Computed values

Formula; System; Functional; Remark; Isotropic hfcc a(³¹P) [MHz]; Dipolar ³¹P hyperfine coupling T (A∥ = A_iso + 2T) [MHz]
cubic GaP; Hg_Ga center, charge 0, spin 1/2, about Cs symmetry, nucleus: P with 4 Ga at 2.35 to 2.37 Å, 3.76 Å from the atom with the most spin; PBEsol on HSE06 geometries; "probably depends on the cell's size; sensitive to the k-mesh; the isotropic part lacks core polarization; in a test radical the isotropic part was over 25% off the all-electron value"; 8.52; 9.40